Relaxed structures from a DFT study of these cases:
- a 2-atom Re cluster on bare β-Mo2N(001)
- a single Re adatom on bare β-Mo2N(001)
- a 3-atom Re cluster on bare β-Mo2N(001)
- a 4-atom Re cluster on bare β-Mo2N(001)
- a 5-atom Re cluster on bare β-Mo2N(001)
- a 6-atom Re cluster on bare β-Mo2N(001)

They can include metastable forms and reference structures, such as a clean host or a free molecule. Learned potentials proposed many of the starting structures, and made any amorphous part.

A slab (Mo64N32Re), relaxed in PBEsol with the first 48 atoms held:
97
Lattice="12.0144 0 0 0 12.0144 0 0 0 24.9" pbc="T T F"
Mo 3.004 0 2
Mo 9.011 0 2
Mo 0 3.004 2
Mo 6.007 3.004 2
Mo 3.004 6.007 2
Mo 9.011 6.007 2
Mo 0 9.011 2
Mo 6.007 9.011 2
N 4.505 1.502 2.11
N 10.513 1.502 2.11
N 1.502 4.505 2.11
N 7.509 4.505 2.11
N 4.505 7.509 2.11
N 10.513 7.509 2.11
N 1.502 10.513 2.11
N 7.509 10.513 2.11
Mo 0 0 2.221
Mo 6.007 0 2.221
Mo 3.004 3.004 2.221
Mo 9.011 3.004 2.221
Mo 0 6.007 2.221
Mo 6.007 6.007 2.221
Mo 3.004 9.011 2.221
Mo 9.011 9.011 2.221
Mo 1.502 1.502 3.975
Mo 7.509 1.502 3.975
Mo 4.505 4.505 3.975
Mo 10.513 4.505 3.975
Mo 1.502 7.509 3.975
Mo 7.509 7.509 3.975
Mo 4.505 10.513 3.975
Mo 10.513 10.513 3.975
N 3.004 0 4.085
N 9.011 0 4.085
N 0 3.004 4.085
N 6.007 3.004 4.085
N 3.004 6.007 4.085
N 9.011 6.007 4.085
N 0 9.011 4.085
N 6.007 9.011 4.085
Mo 4.505 1.502 4.196
Mo 10.513 1.502 4.196
Mo 1.502 4.505 4.196
Mo 7.509 4.505 4.196
Mo 4.505 7.509 4.196
Mo 10.513 7.509 4.196
Mo 1.502 10.513 4.196
Mo 7.509 10.513 4.196
N 7.51 1.501 6.05
N 1.494 1.51 6.056
N 4.506 4.508 6.053
N 10.521 4.498 6.056
Mo 6.017 6.011 6.144
N 1.505 7.51 6.052
N 7.506 7.512 6.051
Mo 3.008 9.021 6.144
Mo 9.008 9 6.139
N 4.509 10.51 6.051
N 10.512 10.514 6.05
Mo 5.996 12.012 6.139
Mo 12.005 0.008 6.16
Mo 2.998 3.012 6.16
Mo 9.018 2.994 6.16
Mo 0.009 6.001 6.16
Mo 2.988 0.024 6.256
Mo 9.039 0.028 6.252
Mo 0.001 3.005 6.273
Mo 6.007 3.003 6.259
Mo 2.979 5.983 6.254
Mo 9.034 5.991 6.255
Mo -0.001 9.011 6.259
Mo 6.01 9.013 6.274
Mo 4.502 1.507 7.95
Mo 10.509 1.499 7.947
Mo 1.509 4.513 7.948
Mo 7.518 4.495 7.949
Mo 10.518 7.506 7.95
Mo 1.491 10.521 7.949
Mo 1.513 1.496 8.029
Mo 7.531 1.522 8.024
Mo 4.488 4.484 8.026
Mo 10.507 4.517 8.028
Mo 1.48 7.492 8.026
Mo 10.533 10.535 8.024
Mo 4.485 7.489 8.056
Mo 7.484 7.511 8.071
Mo 4.507 10.489 8.071
Mo 7.53 10.534 8.054
N 6.001 0.089 8.247
N 9.1 9.004 8.247
N 0.002 0.024 8.322
N 2.983 3.003 8.322
N 9.035 3.005 8.322
N 6.014 5.915 8.257
N 0 5.987 8.322
N 2.912 9.017 8.257
Re 6.014 9.017 9.369

A slab (Mo64N32Re), relaxed in PBEsol with the first 48 atoms held:
97
Lattice="12.0144 0 0 0 12.0144 0 0 0 24.9" pbc="T T F"
Mo 3.004 0 2
Mo 9.011 0 2
Mo 0 3.004 2
Mo 6.007 3.004 2
Mo 3.004 6.007 2
Mo 9.011 6.007 2
Mo 0 9.011 2
Mo 6.007 9.011 2
N 4.505 1.502 2.11
N 10.513 1.502 2.11
N 1.502 4.505 2.11
N 7.509 4.505 2.11
N 4.505 7.509 2.11
N 10.513 7.509 2.11
N 1.502 10.513 2.11
N 7.509 10.513 2.11
Mo 0 0 2.221
Mo 6.007 0 2.221
Mo 3.004 3.004 2.221
Mo 9.011 3.004 2.221
Mo 0 6.007 2.221
Mo 6.007 6.007 2.221
Mo 3.004 9.011 2.221
Mo 9.011 9.011 2.221
Mo 1.502 1.502 3.975
Mo 7.509 1.502 3.975
Mo 4.505 4.505 3.975
Mo 10.513 4.505 3.975
Mo 1.502 7.509 3.975
Mo 7.509 7.509 3.975
Mo 4.505 10.513 3.975
Mo 10.513 10.513 3.975
N 3.004 0 4.085
N 9.011 0 4.085
N 0 3.004 4.085
N 6.007 3.004 4.085
N 3.004 6.007 4.085
N 9.011 6.007 4.085
N 0 9.011 4.085
N 6.007 9.011 4.085
Mo 4.505 1.502 4.196
Mo 10.513 1.502 4.196
Mo 1.502 4.505 4.196
Mo 7.509 4.505 4.196
Mo 4.505 7.509 4.196
Mo 10.513 7.509 4.196
Mo 1.502 10.513 4.196
Mo 7.509 10.513 4.196
N 1.502 1.504 6.052
N 7.517 1.494 6.059
Mo 3.014 3.009 6.138
N 4.502 4.509 6.052
N 10.514 4.505 6.052
Mo 0.006 6.018 6.138
Mo 6.001 5.997 6.138
N 1.506 7.505 6.051
N 7.507 7.509 6.052
Mo 2.993 9.005 6.138
N 4.506 10.511 6.052
N 10.504 10.521 6.059
Mo 12.011 0.007 6.161
Mo 9.018 3 6.161
Mo 9.004 9.015 6.161
Mo 6.011 12.007 6.161
Mo 3.004 0 6.262
Mo 9.011 0 6.273
Mo 6.028 2.983 6.257
Mo 11.993 2.982 6.255
Mo 3.004 6.007 6.28
Mo 9.011 6.007 6.262
Mo 6.029 9.033 6.255
Mo 11.994 9.032 6.257
Mo 4.51 1.494 7.946
Mo 10.517 1.506 7.941
Mo 7.517 4.501 7.946
Mo 10.504 7.514 7.946
Mo 1.497 10.521 7.946
Mo 7.505 10.509 7.94
Mo 1.482 1.479 8.025
Mo 7.501 1.51 8.029
Mo 10.49 4.486 8.025
Mo 7.532 7.529 8.025
Mo 4.525 10.536 8.025
Mo 10.521 10.504 8.029
Mo 1.479 4.482 8.058
Mo 4.495 4.516 8.07
Mo 1.512 7.498 8.07
Mo 4.528 7.532 8.058
N 3.011 2.914 8.249
N 6.097 6 8.249
N 11.925 6.014 8.249
N 2.997 9.1 8.249
N 6.029 0.001 8.325
N 11.993 -0.001 8.325
N 9.01 2.982 8.325
N 9.012 9.032 8.325
Re 3.004 6.007 9.364

A slab (Mo64N32Re), relaxed in PBEsol with the first 48 atoms held:
97
Lattice="12.0144 0 0 0 12.0144 0 0 0 24.9" pbc="T T F"
Mo 3.004 0 2
Mo 9.011 0 2
Mo 0 3.004 2
Mo 6.007 3.004 2
Mo 3.004 6.007 2
Mo 9.011 6.007 2
Mo 0 9.011 2
Mo 6.007 9.011 2
N 4.505 1.502 2.11
N 10.513 1.502 2.11
N 1.502 4.505 2.11
N 7.509 4.505 2.11
N 4.505 7.509 2.11
N 10.513 7.509 2.11
N 1.502 10.513 2.11
N 7.509 10.513 2.11
Mo 0 0 2.221
Mo 6.007 0 2.221
Mo 3.004 3.004 2.221
Mo 9.011 3.004 2.221
Mo 0 6.007 2.221
Mo 6.007 6.007 2.221
Mo 3.004 9.011 2.221
Mo 9.011 9.011 2.221
Mo 1.502 1.502 3.975
Mo 7.509 1.502 3.975
Mo 4.505 4.505 3.975
Mo 10.513 4.505 3.975
Mo 1.502 7.509 3.975
Mo 7.509 7.509 3.975
Mo 4.505 10.513 3.975
Mo 10.513 10.513 3.975
N 3.004 0 4.085
N 9.011 0 4.085
N 0 3.004 4.085
N 6.007 3.004 4.085
N 3.004 6.007 4.085
N 9.011 6.007 4.085
N 0 9.011 4.085
N 6.007 9.011 4.085
Mo 4.505 1.502 4.196
Mo 10.513 1.502 4.196
Mo 1.502 4.505 4.196
Mo 7.509 4.505 4.196
Mo 4.505 7.509 4.196
Mo 10.513 7.509 4.196
Mo 1.502 10.513 4.196
Mo 7.509 10.513 4.196
Mo 6.012 0.011 6.139
N 1.5 1.502 6.052
N 7.512 1.498 6.051
Mo 9 2.998 6.138
N 4.497 4.514 6.059
N 10.512 4.504 6.052
N 1.51 7.501 6.059
N 7.509 7.511 6.052
Mo 9.021 9.016 6.138
N 4.507 10.513 6.052
N 10.509 10.517 6.051
Mo 12.009 12.004 6.138
Mo 2.996 3.008 6.16
Mo 0.003 6.001 6.16
Mo 6.003 6.015 6.16
Mo 3.01 9.007 6.16
Mo 3.004 0 6.262
Mo 9.011 0 6.278
Mo 0.02 3.024 6.255
Mo 5.985 3.025 6.257
Mo 3.003 6.007 6.273
Mo 9.011 6.007 6.262
Mo 0.021 8.99 6.256
Mo 5.986 8.99 6.255
Mo 4.497 1.507 7.946
Mo 1.499 4.503 7.942
Mo 7.503 4.514 7.946
Mo 4.508 7.512 7.942
Mo 10.518 7.501 7.946
Mo 1.51 10.508 7.946
Mo 1.524 1.521 8.025
Mo 4.514 4.497 8.029
Mo 10.532 4.528 8.025
Mo 1.493 7.517 8.029
Mo 7.49 7.487 8.025
Mo 4.483 10.494 8.025
Mo 7.52 1.491 8.069
Mo 10.534 1.524 8.055
Mo 7.488 10.491 8.055
Mo 10.503 10.524 8.069
N 5.917 0.008 8.25
N 9.003 3.094 8.249
N 9.018 8.921 8.249
N 0.09 12.008 8.249
N 3.004 3.026 8.324
N 0.021 6.009 8.324
N 5.985 6.007 8.324
N 3.002 8.99 8.323
Re 9.009 0 9.364

A slab (Mo64N32Re), relaxed in PBEsol with the first 48 atoms held:
97
Lattice="12.0144 0 0 0 12.0144 0 0 0 24.9" pbc="T T F"
Mo 3.004 0 2
Mo 9.011 0 2
Mo 0 3.004 2
Mo 6.007 3.004 2
Mo 3.004 6.007 2
Mo 9.011 6.007 2
Mo 0 9.011 2
Mo 6.007 9.011 2
N 4.505 1.502 2.11
N 10.513 1.502 2.11
N 1.502 4.505 2.11
N 7.509 4.505 2.11
N 4.505 7.509 2.11
N 10.513 7.509 2.11
N 1.502 10.513 2.11
N 7.509 10.513 2.11
Mo 0 0 2.221
Mo 6.007 0 2.221
Mo 3.004 3.004 2.221
Mo 9.011 3.004 2.221
Mo 0 6.007 2.221
Mo 6.007 6.007 2.221
Mo 3.004 9.011 2.221
Mo 9.011 9.011 2.221
Mo 1.502 1.502 3.975
Mo 7.509 1.502 3.975
Mo 4.505 4.505 3.975
Mo 10.513 4.505 3.975
Mo 1.502 7.509 3.975
Mo 7.509 7.509 3.975
Mo 4.505 10.513 3.975
Mo 10.513 10.513 3.975
N 3.004 0 4.085
N 9.011 0 4.085
N 0 3.004 4.085
N 6.007 3.004 4.085
N 3.004 6.007 4.085
N 9.011 6.007 4.085
N 0 9.011 4.085
N 6.007 9.011 4.085
Mo 4.505 1.502 4.196
Mo 10.513 1.502 4.196
Mo 1.502 4.505 4.196
Mo 7.509 4.505 4.196
Mo 4.505 7.509 4.196
Mo 10.513 7.509 4.196
Mo 1.502 10.513 4.196
Mo 7.509 10.513 4.196
N 10.51 4.508 6.049
N 1.505 7.506 6.048
N 4.501 10.526 6.045
Mo 0.018 0.015 6.114
Mo 5.985 0.041 6.116
N 1.507 1.508 6.054
N 7.511 1.505 6.052
Mo 3.022 2.999 6.15
N 4.515 4.502 6.057
Mo 0.065 5.937 6.089
Mo 6.016 6.007 6.147
N 7.505 7.523 6.086
N 10.484 10.49 6.074
Mo 9.007 3.006 6.156
Mo 2.995 9.013 6.153
Mo 3.005 0.009 6.256
Mo 0.016 3.007 6.256
Mo 6.017 3.009 6.27
Mo 3.007 6.002 6.261
Mo 8.97 5.994 6.28
Mo 5.971 9.012 6.254
Mo 8.995 9.011 6.312
Mo 12.008 9.028 6.263
Mo 9.018 12.008 6.273
Mo 4.501 1.504 7.937
Mo 10.522 1.518 7.916
Mo 1.526 4.49 7.935
Mo 7.52 4.496 7.94
Mo 10.601 7.396 7.931
Mo 4.466 7.492 7.921
Mo 1.489 10.522 7.917
Mo 1.544 1.537 8.028
Mo 7.53 1.496 8.023
Mo 4.492 4.497 8.028
Mo 10.529 4.49 8.018
Mo 1.494 7.502 8.018
Mo 4.452 10.519 8.012
Mo 7.331 10.474 8.049
Mo 7.346 7.504 8.112
Mo 10.632 10.656 8.071
N 5.958 0.046 8.287
N 0.076 0.101 8.309
N 3.024 3.008 8.331
N 9.016 3.003 8.321
N 0.077 5.918 8.301
N 5.963 5.959 8.312
N 2.983 9.008 8.304
Re 9.386 8.933 9.272
N 7.464 9.063 9.383

A slab (Mo64N32Re, net moment 1.1 μB), relaxed in r2SCAN+rVV10 with the first 48 atoms held:
97
Lattice="12.0144 0 0 0 12.0144 0 0 0 24.9" pbc="T T F"
Mo 3.004 0 2
Mo 9.011 0 2
Mo 0 3.004 2
Mo 6.007 3.004 2
Mo 3.004 6.007 2
Mo 9.011 6.007 2
Mo 0 9.011 2
Mo 6.007 9.011 2
N 4.505 1.502 2.11
N 10.513 1.502 2.11
N 1.502 4.505 2.11
N 7.509 4.505 2.11
N 4.505 7.509 2.11
N 10.513 7.509 2.11
N 1.502 10.513 2.11
N 7.509 10.513 2.11
Mo 0 0 2.221
Mo 6.007 0 2.221
Mo 3.004 3.004 2.221
Mo 9.011 3.004 2.221
Mo 0 6.007 2.221
Mo 6.007 6.007 2.221
Mo 3.004 9.011 2.221
Mo 9.011 9.011 2.221
Mo 1.502 1.502 3.975
Mo 7.509 1.502 3.975
Mo 4.505 4.505 3.975
Mo 10.513 4.505 3.975
Mo 1.502 7.509 3.975
Mo 7.509 7.509 3.975
Mo 4.505 10.513 3.975
Mo 10.513 10.513 3.975
N 3.004 0 4.085
N 9.011 0 4.085
N 0 3.004 4.085
N 6.007 3.004 4.085
N 3.004 6.007 4.085
N 9.011 6.007 4.085
N 0 9.011 4.085
N 6.007 9.011 4.085
Mo 4.505 1.502 4.196
Mo 10.513 1.502 4.196
Mo 1.502 4.505 4.196
Mo 7.509 4.505 4.196
Mo 4.505 7.509 4.196
Mo 10.513 7.509 4.196
Mo 1.502 10.513 4.196
Mo 7.509 10.513 4.196
N 1.503 1.503 6.067
N 7.517 1.491 6.073
N 4.508 4.5 6.073
N 10.514 4.506 6.067
N 1.497 7.511 6.073
N 7.504 7.505 6.068
N 4.502 10.508 6.068
N 10.502 10.521 6.073
Mo 12.011 0.011 6.177
Mo 3.024 3.003 6.162
Mo 9.022 3 6.177
Mo 0 6.027 6.161
Mo 6.006 5.987 6.161
Mo 2.983 9.009 6.161
Mo 8.998 9.016 6.177
Mo 6.012 12.002 6.177
Mo 6.024 2.983 6.293
Mo 11.969 2.958 6.276
Mo 3.002 6.005 6.271
Mo 9.009 6.006 6.3
Mo 11.994 9.028 6.293
Mo 6.051 9.055 6.277
Mo 3.002 12.013 6.3
Mo 9.009 12.012 6.309
Mo 4.505 1.498 7.97
Mo 10.52 1.509 7.963
Mo 7.512 4.504 7.97
Mo 10.509 7.509 7.97
Mo 1.5 10.515 7.97
Mo 7.5 10.503 7.965
Mo 1.474 1.485 8.056
Mo 7.485 1.523 8.057
Mo 1.544 4.547 8.083
Mo 10.496 4.477 8.056
Mo 4.446 4.565 8.114
Mo 1.56 7.449 8.113
Mo 4.464 7.468 8.086
Mo 7.524 7.534 8.056
Mo 4.531 10.528 8.056
Mo 10.534 10.489 8.056
N 3.012 2.923 8.297
N 6.087 5.996 8.299
N 11.934 6.015 8.297
N 2.993 9.09 8.298
N 6.027 -0.001 8.37
N 11.992 -0.001 8.37
N 9.01 2.981 8.37
N 9.01 9.03 8.37
Re 3.006 6.011 9.638

A slab (Mo64N32Re, net moment 0.8 μB), relaxed in RPBE with the first 48 atoms held:
97
Lattice="12.0144 0 0 0 12.0144 0 0 0 24.9" pbc="T T F"
Mo 3.004 0 2
Mo 9.011 0 2
Mo 0 3.004 2
Mo 6.007 3.004 2
Mo 3.004 6.007 2
Mo 9.011 6.007 2
Mo 0 9.011 2
Mo 6.007 9.011 2
N 4.505 1.502 2.11
N 10.513 1.502 2.11
N 1.502 4.505 2.11
N 7.509 4.505 2.11
N 4.505 7.509 2.11
N 10.513 7.509 2.11
N 1.502 10.513 2.11
N 7.509 10.513 2.11
Mo 0 0 2.221
Mo 6.007 0 2.221
Mo 3.004 3.004 2.221
Mo 9.011 3.004 2.221
Mo 0 6.007 2.221
Mo 6.007 6.007 2.221
Mo 3.004 9.011 2.221
Mo 9.011 9.011 2.221
Mo 1.502 1.502 3.975
Mo 7.509 1.502 3.975
Mo 4.505 4.505 3.975
Mo 10.513 4.505 3.975
Mo 1.502 7.509 3.975
Mo 7.509 7.509 3.975
Mo 4.505 10.513 3.975
Mo 10.513 10.513 3.975
N 3.004 0 4.085
N 9.011 0 4.085
N 0 3.004 4.085
N 6.007 3.004 4.085
N 3.004 6.007 4.085
N 9.011 6.007 4.085
N 0 9.011 4.085
N 6.007 9.011 4.085
Mo 4.505 1.502 4.196
Mo 10.513 1.502 4.196
Mo 1.502 4.505 4.196
Mo 7.509 4.505 4.196
Mo 4.505 7.509 4.196
Mo 10.513 7.509 4.196
Mo 1.502 10.513 4.196
Mo 7.509 10.513 4.196
N 1.505 1.505 6.118
N 7.517 1.494 6.124
N 4.508 4.503 6.122
N 10.515 4.508 6.118
N 1.499 7.512 6.122
N 7.506 7.506 6.118
N 4.503 10.51 6.118
N 10.504 10.521 6.124
Mo 12.008 0.012 6.246
Mo 3.022 3.008 6.236
Mo 9.023 2.997 6.246
Mo 0.004 6.026 6.236
Mo 6.003 5.989 6.236
Mo 2.985 9.006 6.236
Mo 8.999 9.017 6.246
Mo 6.014 12.002 6.246
Mo 11.982 2.971 6.326
Mo 3.004 6.007 6.303
Mo 6.04 9.043 6.326
Mo 11.998 9.028 6.35
Mo 3.004 0 6.352
Mo 9.011 0 6.359
Mo 6.024 2.987 6.35
Mo 9.011 6.007 6.351
Mo 1.475 1.493 8.13
Mo 4.513 1.498 8.066
Mo 7.494 1.517 8.131
Mo 10.524 1.514 8.062
Mo 7.512 4.498 8.065
Mo 10.503 4.479 8.13
Mo 7.518 7.536 8.13
Mo 10.509 7.516 8.065
Mo 1.495 10.516 8.065
Mo 4.532 10.522 8.13
Mo 7.497 10.501 8.062
Mo 10.528 10.497 8.131
Mo 1.56 4.564 8.207
Mo 4.431 4.58 8.2
Mo 1.577 7.434 8.199
Mo 4.447 7.451 8.206
N 3.016 2.916 8.412
N 6.094 5.995 8.412
N 11.928 6.02 8.412
N 2.991 9.098 8.412
N 11.993 0.004 8.482
N 9.015 2.982 8.482
N 9.007 9.032 8.482
N 6.029 12.011 8.482
Re 3.005 6.005 9.779

A slab (Mo64N32Re2), relaxed in PBEsol with the first 48 atoms held:
98
Lattice="12.0144 0 0 0 12.0144 0 0 0 24.9" pbc="T T F"
Mo 3.004 0 2
Mo 9.011 0 2
Mo 0 3.004 2
Mo 6.007 3.004 2
Mo 3.004 6.007 2
Mo 9.011 6.007 2
Mo 0 9.011 2
Mo 6.007 9.011 2
N 4.505 1.502 2.11
N 10.513 1.502 2.11
N 1.502 4.505 2.11
N 7.509 4.505 2.11
N 4.505 7.509 2.11
N 10.513 7.509 2.11
N 1.502 10.513 2.11
N 7.509 10.513 2.11
Mo 0 0 2.221
Mo 6.007 0 2.221
Mo 3.004 3.004 2.221
Mo 9.011 3.004 2.221
Mo 0 6.007 2.221
Mo 6.007 6.007 2.221
Mo 3.004 9.011 2.221
Mo 9.011 9.011 2.221
Mo 1.502 1.502 3.975
Mo 7.509 1.502 3.975
Mo 4.505 4.505 3.975
Mo 10.513 4.505 3.975
Mo 1.502 7.509 3.975
Mo 7.509 7.509 3.975
Mo 4.505 10.513 3.975
Mo 10.513 10.513 3.975
N 3.004 0 4.085
N 9.011 0 4.085
N 0 3.004 4.085
N 6.007 3.004 4.085
N 3.004 6.007 4.085
N 9.011 6.007 4.085
N 0 9.011 4.085
N 6.007 9.011 4.085
Mo 4.505 1.502 4.196
Mo 10.513 1.502 4.196
Mo 1.502 4.505 4.196
Mo 7.509 4.505 4.196
Mo 4.505 7.509 4.196
Mo 10.513 7.509 4.196
Mo 1.502 10.513 4.196
Mo 7.509 10.513 4.196
N 1.504 1.493 6.042
N 4.508 4.495 6.033
N 10.516 4.51 6.05
N 7.507 7.499 6.05
Mo 5.973 0.03 6.131
N 7.496 1.5 6.114
Mo 2.997 3.047 6.112
Mo 8.998 3.025 6.128
Mo 0 6.019 6.145
N 1.496 7.517 6.055
N 4.499 10.504 6.053
N 10.52 10.494 6.057
Mo 0.029 3.022 6.234
Mo 2.983 6.029 6.248
Mo 5.983 5.998 6.157
Mo 9.059 6.045 6.246
Mo 3.005 9.017 6.16
Mo 5.979 8.973 6.244
Mo 9.037 8.982 6.154
Mo 0.011 11.995 6.15
Mo 2.967 11.975 6.246
Mo 9.014 11.972 6.239
Mo 12.006 9.001 6.274
Mo 5.988 2.99 6.369
Mo 10.581 1.497 7.915
Mo 1.472 4.494 7.946
Mo 1.498 10.508 7.943
Mo 7.558 10.462 7.941
Mo 1.469 1.482 8.013
Mo 10.582 4.508 8.022
Mo 7.576 4.566 8.031
Mo 1.506 7.481 8.027
Mo 4.504 7.526 7.952
Mo 7.519 7.546 8.021
Mo 10.518 7.49 7.954
Mo 4.428 10.429 8.036
Mo 10.496 10.526 8.032
Mo 4.324 1.452 8.118
Mo 4.461 4.528 8.064
Mo 7.851 1.489 8.154
N 6.023 11.762 8.158
N 2.902 3.017 8.253
N 9.175 3.037 8.288
N 0.017 6.016 8.324
N 5.997 6.088 8.261
N 2.944 8.964 8.344
N 9.072 8.967 8.326
N 0.008 11.985 8.32
Re 6.081 2.993 9.257
Re 6.043 0.703 9.832

A slab (Mo64N32Re2, net moment 0.6 μB), relaxed in PBEsol with the first 48 atoms held:
98
Lattice="12.0144 0 0 0 12.0144 0 0 0 24.9" pbc="T T F"
Mo 3.004 0 2
Mo 9.011 0 2
Mo 0 3.004 2
Mo 6.007 3.004 2
Mo 3.004 6.007 2
Mo 9.011 6.007 2
Mo 0 9.011 2
Mo 6.007 9.011 2
N 4.505 1.502 2.11
N 10.513 1.502 2.11
N 1.502 4.505 2.11
N 7.509 4.505 2.11
N 4.505 7.509 2.11
N 10.513 7.509 2.11
N 1.502 10.513 2.11
N 7.509 10.513 2.11
Mo 0 0 2.221
Mo 6.007 0 2.221
Mo 3.004 3.004 2.221
Mo 9.011 3.004 2.221
Mo 0 6.007 2.221
Mo 6.007 6.007 2.221
Mo 3.004 9.011 2.221
Mo 9.011 9.011 2.221
Mo 1.502 1.502 3.975
Mo 7.509 1.502 3.975
Mo 4.505 4.505 3.975
Mo 10.513 4.505 3.975
Mo 1.502 7.509 3.975
Mo 7.509 7.509 3.975
Mo 4.505 10.513 3.975
Mo 10.513 10.513 3.975
N 3.004 0 4.085
N 9.011 0 4.085
N 0 3.004 4.085
N 6.007 3.004 4.085
N 3.004 6.007 4.085
N 9.011 6.007 4.085
N 0 9.011 4.085
N 6.007 9.011 4.085
Mo 4.505 1.502 4.196
Mo 10.513 1.502 4.196
Mo 1.502 4.505 4.196
Mo 7.509 4.505 4.196
Mo 4.505 7.509 4.196
Mo 10.513 7.509 4.196
Mo 1.502 10.513 4.196
Mo 7.509 10.513 4.196
N 1.502 1.514 6.048
N 4.499 4.524 6.048
N 10.509 4.5 6.04
N 7.521 7.514 6.043
Mo 11.963 0.048 6.135
N 7.505 1.484 6.055
Mo 9.01 2.994 6.14
Mo 6.043 5.949 6.099
Mo 0.001 6.014 6.095
N 1.516 7.528 6.091
N 4.494 10.495 6.083
N 10.5 10.531 6.051
Mo 3.015 3.027 6.165
Mo 6.023 2.952 6.242
Mo 11.968 2.97 6.231
Mo 9.025 6.006 6.241
Mo 3.007 9.007 6.227
Mo 9.008 9.025 6.153
Mo 5.987 11.994 6.168
Mo 3.011 0.027 6.252
Mo 3.003 6.021 6.324
Mo 6.038 9.032 6.26
Mo 11.992 9.034 6.254
Mo 8.996 12.011 6.269
Mo 10.493 1.534 7.942
Mo 7.554 4.483 7.93
Mo 10.529 7.529 7.927
Mo 7.49 10.505 7.947
Mo 1.371 10.644 7.939
Mo 1.5 1.52 8.016
Mo 4.506 1.484 7.957
Mo 7.507 1.512 8.027
Mo 1.425 4.502 8.023
Mo 10.474 4.497 8.01
Mo 7.59 7.511 8.011
Mo 10.505 10.508 8.021
Mo 4.583 4.458 8.059
Mo 4.754 7.433 8.079
Mo 1.444 7.465 8.137
Mo 4.56 10.549 8.069
N 11.91 6.003 8.236
N 6.052 0.024 8.346
N 11.918 0.099 8.332
N 3.024 2.936 8.282
N 9.006 2.994 8.326
N 6.177 5.94 8.274
N 9.021 9.035 8.32
N 2.796 9.393 8.329
Re 2.973 5.854 9.417
Re 3.324 8.224 9.785

A slab (Mo64N32Re2, net moment 0.8 μB), relaxed in PBEsol with the first 48 atoms held:
98
Lattice="12.0144 0 0 0 12.0144 0 0 0 24.9" pbc="T T F"
Mo 3.004 0 2
Mo 9.011 0 2
Mo 0 3.004 2
Mo 6.007 3.004 2
Mo 3.004 6.007 2
Mo 9.011 6.007 2
Mo 0 9.011 2
Mo 6.007 9.011 2
N 4.505 1.502 2.11
N 10.513 1.502 2.11
N 1.502 4.505 2.11
N 7.509 4.505 2.11
N 4.505 7.509 2.11
N 10.513 7.509 2.11
N 1.502 10.513 2.11
N 7.509 10.513 2.11
Mo 0 0 2.221
Mo 6.007 0 2.221
Mo 3.004 3.004 2.221
Mo 9.011 3.004 2.221
Mo 0 6.007 2.221
Mo 6.007 6.007 2.221
Mo 3.004 9.011 2.221
Mo 9.011 9.011 2.221
Mo 1.502 1.502 3.975
Mo 7.509 1.502 3.975
Mo 4.505 4.505 3.975
Mo 10.513 4.505 3.975
Mo 1.502 7.509 3.975
Mo 7.509 7.509 3.975
Mo 4.505 10.513 3.975
Mo 10.513 10.513 3.975
N 3.004 0 4.085
N 9.011 0 4.085
N 0 3.004 4.085
N 6.007 3.004 4.085
N 3.004 6.007 4.085
N 9.011 6.007 4.085
N 0 9.011 4.085
N 6.007 9.011 4.085
Mo 4.505 1.502 4.196
Mo 10.513 1.502 4.196
Mo 1.502 4.505 4.196
Mo 7.509 4.505 4.196
Mo 4.505 7.509 4.196
Mo 10.513 7.509 4.196
Mo 1.502 10.513 4.196
Mo 7.509 10.513 4.196
N 1.514 1.505 6.044
N 7.509 7.519 6.047
N 4.502 10.507 6.04
N 10.508 10.527 6.046
Mo 6.007 0.008 6.096
N 7.52 1.525 6.094
N 4.492 4.524 6.051
N 10.501 4.489 6.085
Mo 5.953 6.057 6.136
N 1.498 7.49 6.055
Mo 3.002 9.002 6.139
Mo 0.042 11.954 6.097
Mo 3 3.017 6.153
Mo 9.008 3.008 6.232
Mo 11.994 5.987 6.168
Mo 0.014 8.961 6.243
Mo 5.963 8.979 6.231
Mo 9.024 9.031 6.161
Mo 3.018 12.013 6.244
Mo 9.008 0.01 6.304
Mo 0.03 3.025 6.26
Mo 5.983 3.024 6.256
Mo 2.988 6.005 6.269
Mo 9.018 6.034 6.254
Mo 4.527 1.523 7.928
Mo 1.481 4.497 7.946
Mo 7.377 4.643 7.941
Mo 4.484 7.541 7.941
Mo 1.547 10.488 7.929
Mo 1.576 1.508 8.012
Mo 4.498 4.5 8.02
Mo 1.5 7.52 8.026
Mo 7.507 7.529 8.015
Mo 10.51 7.496 7.957
Mo 4.476 10.506 8.01
Mo 7.449 10.518 8.017
Mo 7.47 1.434 8.138
Mo 10.742 1.407 8.07
Mo 10.572 4.539 8.071
Mo 10.588 10.486 8.061
N 5.909 12.013 8.239
N 3.013 3.027 8.319
N 8.797 3.395 8.346
N 0.043 6.034 8.346
N 5.909 6.109 8.335
N 3.002 9.003 8.325
N 9.031 8.95 8.281
N 0.171 11.947 8.277
Re 8.977 11.833 9.476
Re 9.338 2.203 9.781
